Computed values

According to r²SCAN, AgRh2Mg6 (space group P-3m1, no. 164) has a nearest neighbours (Mg–Ag) of 2.62 Å and a nearest neighbours (Mg–Rh) of 2.71 Å.